DFT results

| Crystal | System | Theory | E_vac − E_CBM [eV] |
|---|---|---|---|
| HfZrS4 | sheet | SCAN | 5.23 |